DFT results

Compound  Symmetry  Case  Theory  Remark  Result
Cd2Hg2Se3S  Pm  on the lattice of Mg2Hg2Se3S  PBEsol  -  reflectance at 589 nm 28.21 %; refractive index at a wavelength of 589 nm 3.085; k at 589 nm 0.710; refractive index at a wavelength of 193 nm 2.168; k at 193 nm 1.561
Pb2NbIrO6  Fm-3m, cubic  -  r2SCAN  -  V/N 13.0 Å^3/atom
CaNi2Pd2Al6  Amm2, orthorhombic  -  PET-OMat-S (machine-learned potential)  -  E_f -0.64 eV atom⁻¹
GdRhGa  Cmcm, orthorhombic  -  PBEsol  -  E_f -0.83 eV atom⁻¹
Sr2TiIrO6  C2/m, monoclinic  -  MACE-MPA-0 (machine-learned potential)  -  incompressibility 154 GPa
In5AlN4P2  P3m1, trigonal  -  HSE06  -  theoretical E_gap 0.00 eV
Ta2Co2AlP  I-42d, tetragonal  -  HSE06  -  E_f -0.45 eV atom⁻¹
BaSrScFeO6  F-43m, cubic  -  r2SCAN  -  total magnetic moment per atom 0.30 μB/atom
TiVRh  P2/c, monoclinic  -  optPBE-vdW  -  theoretical E_gap 0.00 eV
Sc6PSb5  C2/m, monoclinic  -  HSE06  -  theoretical E_gap 0.00 eV
PtCd3  I4/mmm, tetragonal  -  r2SCAN  -  V/N 18.5 Å^3/atom
Fe5Si  Cmmm  -  PET-OMat-S (machine-learned potential)  -  lowest optical-branch frequency at the BZ center (negative for an imaginary mode) 122.7 cm-1
SnHg2Mg3Se6  C2  -  r2SCAN  -  mean distance between the magnesium site and the 6 closest atoms 2.783 Å
LaRhPdSbAs  P4/nmm, tetragonal  -3% biaxial strain in the (001) plane  r2SCAN+rVV10  doubtful  DOS within ~0.2 eV of E_F 0.396 states/eV per atom
Ta4VMn5  P4/mmm, tetragonal  -  optB86b-vdW  doubtful: it includes the strain energy of another functional's geometry  E_f -0.28 eV atom⁻¹
C2H8IN  C2/m, monoclinic  at 1.5 GPa  r2SCAN+D3(BJ)  -  V/N 10.1 Å^3/atom
NaBaAgHfS4  P-421m, tetragonal  -  PBEsol  -  V/N 24.9 Å^3/atom
VWB2  Amm2, orthorhombic  -  PBEsol  -  V/N 9.6 Å^3/atom
SrGa2P2  P63/mmc, hexagonal  -  r2SCAN  -  absorption edge at α = 10 μm⁻¹ 2.273 eV; reflectance at 589 nm 36.02 %; refractive index at a wavelength of 589 nm 3.983; k at 589 nm 0.268; refractive index at a wavelength of 193 nm 1.344; k at 193 nm 2.513
TiPt5P  P4/mmm, tetragonal  -  r2SCAN  -  V/N 15.2 Å^3/atom
MgZrO3  P4mm  on the lattice of MgTiO3  PBEsol  -  electron band mass 0.40 mₑ
Mo3TiSe4Te4  Pm, monoclinic  -  rev-vdW-DF2  -  V/N 23.4 Å^3/atom
CoRhAl  P3m1  -  PET-OMat-S (machine-learned potential)  -  V/N 13.4 Å^3/atom
Y2Ag  P-62m, hexagonal  at 1 GPa  vdW-DF-cx  -  DOS within ~0.2 eV of E_F 0.826 states/eV per atom